{"formula": "Nb3W3Mo", "sg": "Cm", "case": "neutral Mo-on-Nb antisite (site 2 of 3), 28-atom cell, from the pure elements", "xc": "r2SCAN", "formation energy E_f [eV]": -0.12}
{"formula": "LuPd2Si", "sg": "Pnma", "case": "(100) surface, 10.7 Å film", "xc": "EV93", "computed VBM–CBM gap [eV]": 0.00}
{"formula": "orthorhombic Hf2TaMoGe2", "sg": "Pmc21", "xc": "WC", "computed VBM–CBM gap [eV]": 0.00}
{"formula": "tetragonal CaAl2Se4(100) slab", "sg": "I422", "case": "14.9 Å thick", "xc": "r2SCAN", "electron affinity χ [eV]": 3.08}
{"formula": "cubic MnAl(110) slab", "sg": "Pm-3m", "case": "6.2 Å thick", "xc": "mBEEF", "computed VBM–CBM gap [eV]": 0.00}
{"formula": "trigonal TlMnAlF6", "sg": "P312", "case": "neutral hydrogen in an interstitial position, 27 atoms/cell", "xc": "MS1", "total magnetization of the cell [μB]": 14, "largest local magnetic moment (spin contribution) [μB]": 4.630}
{"formula": "monoclinic Sc6As2S(010) slab", "sg": "C2/m", "case": "3.7 Å thick", "xc": "r2SCAN", "mean nearest-neighbour (NN) spacing [angstrom]": 2.610, "slab thickness between the outermost nuclei [angstrom]": 2.480, "shortest nearest-neighbor distance [angstrom]": 2.533}
{"formula": "monoclinic SbNbSe4", "sg": "C2/m", "xc": "PET-OMat-S (machine-learned potential)", "remark": "doubtful: it includes the strain energy of another functional's geometry", "formation energy [eV per atom]": -0.48}
{"formula": "orthorhombic Sc5Ni2Sn", "sg": "Fmmm", "case": "neutral nickel antisite on the tin site, 32 atoms/cell", "xc": "HSE06", "electronic DOS in a window of about ±0.4 eV centered on the Fermi energy [states/eV per atom]": 0.868}
{"formula": "rhombohedral Cd2Zn2S3Se(11-20) slab", "sg": "R3m", "case": "8.0 Å thick", "xc": "LDA", "remark": "doubtful: it includes the strain energy of another functional's geometry", "surface energy γ [J m-2]": 0.58}
{"formula": "Ca2CrTaO6", "sg": "C2/m", "case": "Pb substituting for Cr, 1 in 4", "xc": "DD-r²SCANH", "remark": "not the ground state; doubtful: the moment doesn't fit the electron count, so bands are partly filled on this k-mesh", "computed maximum gap around the Fermi energy [eV]": 1.762, "computed HOMO-LUMO energy gap ΔEHL [eV]": 0.000, "total magnetization of the cell [μB]": 9.5, "largest local magnetic moment (spin contribution) [μB]": 2.594}
{"formula": "corundum-type In2O3", "xc": "r2SCAN", "median energy of optical transitions [eV]": 8.296}